| Compound | Symmetry | Case | Functional | Remark | Result | measured |
|---|---|---|---|---|---|---|
| BaAlSiF | P4/nmm | (100) slab, slab thickness = 12.6 Å | DFT-r2SCAN | - | surface formation energy 0.7 J m⁻² | - |
| In5P2Sb3 | Cm | neutral vacancy on the phosphorus sublattice (V_P) (site 1 of 2), 40-atom simulation cell | DFT-PBEsol | - | computed ε(lowest unoccupied) − ε(highest occupied) 0.000 eV | - |
| TaMo8 | I4/mmm | - | DFT-PBEsol | - | cell volume per atom 16 Å³/atom | - |
| Sn2Ge4Te5S | Pm | - | DFT-PBEsol | - | excess enthalpy over a mechanical mixture of P21/m SnGe2Te3 and P21/m SnGe2S3 2.883 meV per atom | - |
| RbCrF6 | R-3 | (11-20) slab, slab thickness = 11.3 Å | rMS-RPBEl | - | computed energy band gap 0.1 eV | - |
| PtAu | P4/nmm | neutral vacancy on the gold sublattice (V_Au), 36-atom simulation cell | HISS | - | density of electronic states g(E) within roughly 0.4 eV on either side of the Fermi level 0.488 states/eV per atom | - |
| CaLaPd5P2 | P4/mmm | barium-on-calcium substitution (Ba_Ca), 1 out of 4 | vdW-DF2 | doubtful: it includes the strain energy of another functional's geometry | substitutional energy 1.2 eV | - |
| PtPd2Cu | Cmcm | (001) surface, 9.6 Å film | DFT-HSE06 | - | computed energy band gap 0.0 eV | - |
| YbNiAl | P-62m | (10-10) surface, 5.7 Å film | r²SCAN+rVV10 | doubtful: it includes the strain energy of another functional's geometry | surface formation energy 1.5 J m⁻² | - |
| Nb4B2SnS | P-6m2 | - | DFT-r2SCAN | - | cell volume per atom 15 Å³/atom | - |
| Ti3Au4Al | I4/mmm | - | PET-OMat-S (machine-learned potential) | - | Hill-averaged shear modulus GH 28.67 GPa; polycrystalline Young's modulus (Hill) 80.19 GPa; C11 177.4 GPa; C12 83.77 GPa; C13 130.7 GPa; C33 145.2 GPa | - |
| Pd2Au2AgCu2 | C2/m | neutral Pd vacancy, 28-atom cell, from the pure elements | DFT-HSE06 | doubtful: it includes the strain energy of another functional's geometry | formation energy 1.2 eV | - |
| CaPtSi | P2_1/c | (010) slab, slab thickness = 5.7 Å | DFT-r2SCAN | - | density of electronic states g(E) within roughly 0.2 eV on either side of the Fermi level 0.405 states/eV per atom | - |
| MgAu5Al2 | Cmmm | - | DFT-r2SCAN | - | ΔEf -0.3 eV per atom | - |
| Na2AgPbCl6 | R3 | calcium-on-sodium substitution (Ca_Na) (site 1 of 2), 1 out of 8 | r²SCAN+SOC | - | substitutional energy -3.7 eV | - |
| Hf4GeC2Bi | P-6m2 | - | DFT-PBEsol | - | bulk modulus K 146 GPa | - |
| HfZr2TiN4 | P-6m2 | (11-20) slab, slab thickness = 7.7 Å | DFT-r2SCAN | - | electron work function 3.8 eV | - |
| AuCuSn | P4/nmm | - | DFT-r2SCAN | - | a-axis lattice constant 4.103 Å; unit-cell parameter c 6.477 Å; mass density 11.55 g cm⁻³; ⟨dNN⟩ 2.719 Å; Au–neighbour distance averaged over the 9 closest atoms 2.796 Å | - |
| CaNbSi2O7 | C2 | neutral hydrogen interstitial (H_i), 33-atom host supercell, chemical potentials taken from the elemental phases | DFT-PBEsol | - | formation energy 0.1 eV | - |
| orthorhombic LaYO3 | Pnma | calcium-on-yttrium substitution (Ca_Y), 1 out of 8 | DD-PBE0 | doubtful: the k-mesh, or the interpolation on it, may be too coarse | computed largest gap near EF 6.095 eV; computed ε(lowest unoccupied) − ε(highest occupied) 0.000 eV | - |
| Sb4O5Cl2 | P2_1/c | fluorine-on-chlorine substitution (F_Cl), 1 out of 8 | DFT-HSE06 | - | a-axis lattice constant 6.352 Å; lattice parameter b 5.177 Å; unit-cell parameter c 13.65 Å; average distance from the impurity site to its closest neighbour 2.013 Å; per-atom volume change ΔV/V0 -1.668 % | - |
| Pr2NBi | P4/nmm | (100) slab, slab thickness = 4.6 Å | DFT-r2SCAN | - | total magnetic moment per atom 1.0 μB per atom | - |
| Ga6P4AsSb | Pm | silicon-on-arsenic substitution (Si_As), 1 out of 4 | DFT-r2SCAN | - | a-axis lattice constant 6.835 Å; lattice parameter b 3.944 Å; unit-cell parameter c 9.753 Å; ⟨dNN⟩ (dopant site, 4-fold coordination) 2.365 Å; per-atom volume change ΔV/V0 -0.311 % | - |
| Sr4Te3 | R-3m | (11-20) slab, slab thickness = 11.5 Å | mBEEF | doubtful: it includes the strain energy of another functional's geometry | surface formation energy 0.5 J m⁻² | - |
| rock-salt UAs | - | silicon-on-arsenic substitution (Si_As), 1 out of 16 | DFT-PBEsol | - | density of electronic states g(E) within roughly 0.4 eV on either side of the Fermi level 2.840 states/eV per atom; spin polarization near EF 71.26 %; net magnetic moment of the simulation cell (spin only) 35.19 Bohr magnetons; maximum local spin moment 1.865 Bohr magnetons | - |
| HgZnS2 | Pna2_1 | (010) slab, slab thickness = 11.9 Å | HSE12s | - | computed energy band gap 2.4 eV | - |
| Ta3TiC4 | I4/mmm | (100) surface, 11.0 Å film | DFT-PBEsol | - | electron work function 3.7 eV | - |
| Ag2S | P2_12_12_1 | (001) slab, slab thickness = 10.6 Å | PBEsol+D3 | - | conduction band minimum below the vacuum level 5.1 eV | Ag2S (P21/c): electron affinity = 3.66 eV |
| Ti3Sn | Pm-3n | - | DFT-r2SCAN | - | a-axis lattice constant 5.228 Å | - |
| RbKCl2F12 | R-3 | - | PET-MAD-S 1.6 (machine-learned potential) | - | Hill-averaged shear modulus GH 10.48 GPa; polycrystalline Young's modulus (Hill) 26.76 GPa; C11 37.87 GPa; C12 12.12 GPa; C13 8.28 GPa; C33 46.84 GPa | - |
| Co2Pt6Ni | Fmmm | (010) surface, 22.5 Å film | BEEF-vdW | - | computed energy band gap 0.0 eV | - |
| MgHfPd2 | Fm-3m | zirconium-on-hafnium substitution (Zr_Hf), 1 out of 8 | SG4 | - | substitutional energy 0.1 eV | - |